[DFT (PBEsol)] AlN (P63mc, hexagonal), ordered alloy with B on 1 of 4 Al sites, wurtzite structure, neutral Al3BN4 cell of symmetry P3m1, B fills whole (0001) planes, in tension along [0001], other stresses relaxed: true tensile stress at 1% strain = 4.41 GPa, true tensile stress at 2.5% strain = 11.1 GPa, true tensile stress at 5% strain = 21.9 GPa, true tensile stress at 7.5% strain = 31.9 GPa, true tensile stress at 10% strain = 40.3 GPa, true tensile stress at 12.5% strain = 46.6 GPa